DFT results

DFT (PBEsol) gives the band of the C-H stretch of CH3 bonded to C (the lower in wavenumber of 2 such; one mode per cell) at the reacting site after the step Pt(MeCp)Me3 → Pt(MeCp)Me2* + Me* on Ir(111) (clean) (slab model with a cell area of 1.0 nm²) (remark: other bonds also changed, which the equation doesn't show; the product may have lower forms) a mean bond length ⟨r⟩ of the stretching bonds of 1.132 angstrom.
r²SCAN+rVV10 predicts that the band of the bend of CH bonded to two C and Ru (mixed with the skeletal bend at CH bonded to two C and Cu; bend of CH bonded to two C and Cu; the 6th highest in wavenumber of 6 such; 6 modes per cell) at the reacting site after the step RuCp2 → Ru(C5H5)* + C5H5* on Cu(111) (clean) (slab model with a cell area of 0.9 nm²) (remark: the product may have lower forms) has a relative weight of the specified vibration in the band of 67 %.